Computed values

Formula & Space group & System & Functional & Remark & Result \\
\hline
Pb2ZrTiO6 & P4mm & +2.4% biaxial strain in the (110) plane & r2SCAN & - & orientationally averaged effective hole mass (harmonic average) 0.566 m_0 \\
ordered In$_{0.5}$Ga$_{0.5}$S & P$\bar{6}$m2, No. 187 & at 2 GPa & HSE06 & - & calculated lowest direct band-gap energy E$_{dir}$ 1.993 eV \\
Ag$_{2}$Mg$_{3}$S$_{4}$ & P$\bar{4}$3m, No. 215 & - & PBEsol & doubtful & relative permittivity ε$_{r}$ (electronic contribution, averaged over directions) 6.255; static refractive index n(0) averaged over directions 2.501 \\
W3MoS2Se6 & P3m1 & - & GFN1-xTB (tight binding) & - & V/N 18 Å3/atom \\